DFT results

Al$_4$GeO$_8$(001) slab (C2/m, #12), 22.7 Å slab | HSE06@PBE | ionisation energy: 7.9 eV
SrCaTi$_2$O$_6$, (100) slab, with a thickness of about 8 Å | r2SCAN+D3(BJ)-ATM | ionisation energy: 6.3 eV